Calculated properties

With DFT (LDA), we obtain for Ca3SeC3(11-20) surface (space group No. 187) (thickness t = 8.1 Å) an EA of 2.61 eV.